## Ti2Pd3Au3 (R32)
r2SCAN results
ρλ along the worst axis: 17.4 ×10⁻¹⁶ Ω m²

## NaIrAs (P4/nmm)
r2SCAN results
ρλ along the worst axis: 21.1 ×10⁻¹⁶ Ω m²